HSE06 run on ordered AlAs0.375P0.125Sb0.5 (R-3m, rhombohedral) finished: electronic DOS in a window of about ±0.4 eV centered on the Fermi energy = 0.306 states/eV per atom
r²SCAN run on 6H-Ba3SrTa2O9, neutral Ba vacancy (6-fold site), 30-atom cell (remark: doubtful) finished: total spin magnetic moment of the cell = 1.996 Bohr magnetons
r2SCAN+D3(BJ) run on W2IrRh (I4/mmm, tetragonal) finished: electronic DOS in a window of about ±0.2 eV centered on the Fermi energy = 0.411 states/eV per atom, avg. Fermi velocity vF = 7.810 10⁵ m/s
HISS run on ZrFeP (Pnma) finished: mean atomic volume = 13.5 Å³/atom
WC run on Mg4La2PtPd (Amm2, orthorhombic), (010) slab, 4.3 Å film finished: electron work function = 2.13 eV
PBEsol run on Zr5In (Cmmm), (100) surface, 6.6 Å film finished: surface energy = 1.71 J/m^2
r²SCAN run on PtNiO2 (R-3m, rhombohedral), (11-20) slab, 4.3 Å film (remark: not the ground state; doubtful: the cell isn't fully relaxed) finished: magnetic moment per atom = 0.27 μB per atom
HSE06 run on SrAuP (P213) finished: theoretical smallest direct gap = 1.492 eV
N12 run on YRhSb (F-43m, cubic), (110) slab, 6.9 Å film finished: electronic DOS in a window of about ±0.2 eV centered on the Fermi energy = 0.838 states/eV per atom
HSE06 run on ScCu2Si (Cmcm, orthorhombic) finished: electronic DOS in a window of about ±0.2 eV centered on the Fermi energy = 0.292 states/eV per atom
r²SCAN run on Pb2TaRuO6 (R-3) finished: electronic DOS in a window of about ±0.4 eV centered on the Fermi energy = 0.282 states/eV per atom, spin polarization ratio near the Fermi energy = -88.74 %, highest spin moment of any atom = 0.680 Bohr magnetons
PBEsol run on Ba4SrCa3 (P4/mmm), Zr substituting for Sr, 1 in 4 finished: substitution energy E_sub = 2.09 eV